compound & system & theory & remark & result \\
\hline
amorphous InGaZnO$_4$ generated with a cooling rate of 3 K/ps & O atom (bonded to 2 Ga and 2 Zn at 1.88 to 2.01 Å), pristine, quenched model 8 & HSE06 on r²SCAN geometries & such values missed their lab check; a learned potential made the glass & electric quadrupole coupling constant C_Q of the O-17 nucleus 2.90 MHz \\
amorphous oxide with a metal composition of In:Ga:Zn = 1:3:2 & O atom (bonded to 2 Ga and 1 Zn; to 2 Ga and 2 Zn without the defect; 2.78 Å from the defect) at an O vacancy holding two H (charge +2; as one H on metal and a hydroxyl; the missing O was bonded to 1 Ga and 3 Zn; nearest metals Ga at 1.7 Å, Zn at 2.1 Å, Zn at 2.2 Å, Zn at 2.7 Å and Ga at 3.0 Å) & HSE06 on r²SCAN geometries & such values missed their lab check; a learned potential made the glass; includes a lasting rearrangement of the glass & electric quadrupole coupling constant C_Q of the O-17 nucleus 5.26 MHz \\
amorphous In-Ga oxide (In:Ga = 1:1) & O atom (bonded to 3 In and 1 Ga; 3.39 Å from the defect) at interstitial H (charge -1; as a hydroxyl; nearest metals Ga at 2.5 Å, In at 2.6 Å, Ga at 2.8 Å, In at 3.2 Å and In at 3.3 Å) & LAK on r²SCAN geometries & such values missed their lab check; a learned potential made the glass; metals trap two of the electrons, and in HSE06 such forms are almost never as stable as charge +1 & electric quadrupole coupling constant C_Q of the O-17 nucleus 2.02 MHz \\
amorphous In-Ga-Zn oxide (In:Ga:Zn = 4:2:3) & O atom (bonded to 2 In, 1 Ga and 1 Zn; 3.81 Å from the defect) at an O vacancy (charge 0; the missing O was bonded to 3 In and 1 Zn; nearest metals Zn at 1.8 Å, In at 2.1 Å, In at 2.6 Å, In at 2.7 Å and Ga at 3.1 Å) & LAK on r²SCAN geometries & such values missed their lab check; a learned potential made the glass & electric quadrupole coupling constant C_Q of the O-17 nucleus 1.50 MHz \\
amorphous oxide with a metal composition of In:Ga:Zn = 1:1:2 & O atom (bonded to 1 In and 2 Ga; 2.79 Å from the defect) at interstitial H (charge +1; as a hydroxyl; nearest metals Zn at 2.3 Å, Ga at 2.4 Å, Ga at 2.7 Å, Zn at 2.9 Å and Zn at 3.1 Å) & r2SCAN & such values missed their lab check; a learned potential made the glass; includes a lasting rearrangement of the glass & electric quadrupole coupling constant C_Q of the O-17 nucleus 5.35 MHz; quadrupolar asymmetry parameter η$_Q$ 0.14 \\
amorphous In-Zn oxide (In:Zn = 1:1) & O atom (of a hydroxyl; neighbours Zn at 2.04 Å (which has 4 O), Zn at 2.05 Å (4 O), In at 2.24 Å (6 O); H at 0.970 Å; 0.97 Å from the defect) at interstitial H (charge +1; as a hydroxyl; nearest metals Zn at 2.5 Å, Zn at 2.5 Å, In at 2.8 Å, In at 2.9 Å and In at 3.1 Å) & LAK on r²SCAN geometries & such values missed their lab check; a learned potential made the glass & electric quadrupole coupling constant C_Q of the O-17 nucleus -7.21 MHz; quadrupolar asymmetry parameter η$_Q$ 0.26 \\
amorphous oxide with a metal composition of In:Ga:Zn = 3:1:1 & O atom (bonded to 3 In; to 4 In without the defect; 3.22 Å from the defect) at an O vacancy holding one H (charge +1; as H on metal; the missing O was bonded to 3 In and 1 Ga; nearest metals Ga at 2.0 Å, In at 2.3 Å, In at 2.4 Å, In at 2.5 Å and In at 2.9 Å) & HSE06 on r²SCAN geometries & such values missed their lab check; a learned potential made the glass & electric quadrupole coupling constant C_Q of the O-17 nucleus -4.03 MHz \\
amorphous oxide with a metal composition of In:Ga:Zn = 2:1:2 & O atom (bonded to 1 Ga and 2 Zn; 3.26 Å from the defect) at an O vacancy (charge +2; the missing O was bonded to 1 In, 1 Ga and 1 Zn; nearest metals Zn at 2.3 Å, Ga at 2.7 Å, In at 3.0 Å, In at 3.1 Å and Ga at 3.4 Å) & HSE06 on r²SCAN geometries & such values missed their lab check; a learned potential made the glass & electric quadrupole coupling constant C_Q of the O-17 nucleus 4.12 MHz \\
amorphous oxide with a metal composition of In:Ga:Zn = 2:2:1 & O atom (bonded to 3 In and 1 Ga; to 2 In and 1 Ga without the defect; 3.74 Å from the defect) at interstitial H (charge -1; as a hydroxyl; nearest metals In at 2.6 Å, In at 2.6 Å, In at 2.8 Å, Zn at 3.1 Å and In at 3.2 Å) & HSE06 on r²SCAN geometries & such values missed their lab check; a learned potential made the glass; metals trap two of the electrons, and in HSE06 such forms are almost never as stable as charge +1; includes a lasting rearrangement of the glass & electric quadrupole coupling constant C_Q of the O-17 nucleus -4.67 MHz \\
amorphous oxide with a metal composition of In:Ga:Zn = 1:4:1 & O atom (bonded to 1 In, 1 Ga and 1 Zn at 1.80 to 2.12 Å), pristine, quenched model 1 & LAK on r²SCAN geometries & such values missed their lab check; a learned potential made the glass & electric quadrupole coupling constant C_Q of the O-17 nucleus 3.77 MHz \\
amorphous oxide with a metal composition of In:Ga:Zn = 5:1:3 & O atom (neighbours Ga at 1.84 Å (which has 4 O), Zn at 1.94 Å (4 O), In at 2.08 Å (5 O); 3.46 Å from the defect) at an O vacancy (charge +2; the missing O was bonded to 3 In and 1 Zn; nearest metals Zn at 2.1 Å, In at 2.5 Å, In at 2.8 Å, In at 2.9 Å and Zn at 3.2 Å) & r2SCAN & such values missed their lab check; a learned potential made the glass; includes a lasting rearrangement of the glass & electric quadrupole coupling constant C_Q of the O-17 nucleus 3.35 MHz; quadrupolar asymmetry parameter η$_Q$ 0.11 \\
amorphous In-Ga-Zn oxide (In:Ga:Zn = 1:2:1) & O atom (bonded to 2 In and 1 Ga; 3.21 Å from the defect) at interstitial H (charge -1; as a hydroxyl; nearest metals In at 2.6 Å, Ga at 2.6 Å, In at 2.6 Å, Ga at 2.9 Å and Ga at 3.3 Å) & LAK on r²SCAN geometries & such values missed their lab check; a learned potential made the glass; metals trap two of the electrons, and in HSE06 such forms are almost never as stable as charge +1; includes a lasting rearrangement of the glass & electric quadrupole coupling constant C_Q of the O-17 nucleus 4.59 MHz \\
amorphous In-Zn oxide (In:Zn = 1:2) & O atom (bonded to 1 In and 2 Zn; 2.60 Å from the defect) at interstitial H (charge -1; as H on metal; nearest metals Zn at 1.6 Å, In at 1.9 Å, Zn at 2.7 Å, Zn at 2.8 Å and Zn at 2.8 Å) & LAK on r²SCAN geometries & such values missed their lab check; a learned potential made the glass; the structure isn't a minimum in HSE06; usually not the lowest form at this charge & electric quadrupole coupling constant C_Q of the O-17 nucleus 3.07 MHz \\
amorphous oxide with a metal composition of In:Ga:Zn = 2:1:1 & O atom (bonded to 3 In; to 3 In and 1 Zn without the defect; 3.44 Å from the defect) at an O vacancy (charge +2; the missing O was bonded to 2 In and 1 Ga; nearest metals In at 2.2 Å, Ga at 2.9 Å, Zn at 3.2 Å, In at 3.4 Å and Ga at 3.8 Å) & r2SCAN & such values missed their lab check; a learned potential made the glass & electric quadrupole coupling constant C_Q of the O-17 nucleus 6.18 MHz; quadrupolar asymmetry parameter η$_Q$ 0.41 \\
amorphous oxide of In and Zn in the atomic ratio 1:5 & O atom (bonded to 1 In and 3 Zn; 3.59 Å from the defect) at an O vacancy (charge 0; the missing O was bonded to 3 In and 2 Zn; nearest metals In at 1.5 Å, Zn at 2.2 Å, Zn at 2.3 Å, In at 2.6 Å and In at 2.6 Å) & r2SCAN & such values missed their lab check; a learned potential made the glass & electric quadrupole coupling constant C_Q of the O-17 nucleus -2.89 MHz; quadrupolar asymmetry parameter η$_Q$ 0.51 \\
amorphous Ga2O3 & O atom (bonded to 4 Ga; to 3 Ga without the defect; 2.99 Å from the defect) at an O vacancy (charge 0; the missing O was bonded to 2 Ga; nearest metals Ga at 1.3 Å, Ga at 1.6 Å, Ga at 3.0 Å, Ga at 3.5 Å and Ga at 3.7 Å) & r2SCAN & such values missed their lab check; a learned potential made the glass; includes a lasting rearrangement of the glass; the sign means little, as η is near 1 & electric quadrupole coupling constant C_Q of the O-17 nucleus 2.38 MHz; quadrupolar asymmetry parameter η$_Q$ 0.97 \\
amorphous oxide of Ga and Zn in the atomic ratio 1:1 & O atom (bonded to 3 Zn; 3.37 Å from the defect) at an O vacancy (charge +2; the missing O was bonded to 1 Ga and 3 Zn; nearest metals Zn at 2.0 Å, Zn at 2.3 Å, Zn at 2.5 Å, Ga at 3.2 Å and Ga at 3.2 Å) & HSE06 on r²SCAN geometries & such values missed their lab check; a learned potential made the glass; includes a lasting rearrangement of the glass & electric quadrupole coupling constant C_Q of the O-17 nucleus 4.18 MHz \\
amorphous In-Ga-Zn oxide (In:Ga:Zn = 2:1:3) & O atom (bonded to 2 In, 1 Ga and 1 Zn; 3.03 Å from the defect) at interstitial H (charge -1; as H on metal; nearest metals In at 1.8 Å, In at 2.5 Å, In at 2.9 Å, In at 3.2 Å and Zn at 3.3 Å) & r2SCAN & such values missed their lab check; a learned potential made the glass; usually not the lowest form at this charge & electric quadrupole coupling constant C_Q of the O-17 nucleus 2.51 MHz; quadrupolar asymmetry parameter η$_Q$ 0.85 \\
amorphous oxide with a metal composition of In:Ga:Zn = 4:1:1 & O atom (bonded to 4 In; 3.56 Å from the defect) at an O vacancy (charge 0; the missing O was bonded to 2 In and 1 Ga; nearest metals In at 1.6 Å, In at 1.8 Å, Ga at 2.8 Å, In at 3.2 Å and In at 3.9 Å) & LAK on r²SCAN geometries & such values missed their lab check; a learned potential made the glass; includes a lasting rearrangement of the glass & electric quadrupole coupling constant C_Q of the O-17 nucleus -2.54 MHz \\
amorphous Ga-Zn oxide (Ga:Zn = 2:1) & O atom (neighbours Ga at 1.85 Å (which has 4 O), Ga at 1.92 Å (4 O), Ga at 1.96 Å (5 O); 2.21 Å from the defect) at an O vacancy (charge +2; the missing O was bonded to 3 Ga; nearest metals Ga at 2.0 Å, Ga at 2.2 Å, Ga at 2.4 Å, Zn at 3.1 Å and Ga at 3.1 Å) & HSE06 on r²SCAN geometries & such values missed their lab check; a learned potential made the glass & electric quadrupole coupling constant C_Q of the O-17 nucleus 6.13 MHz; quadrupolar asymmetry parameter η$_Q$ 0.18 \\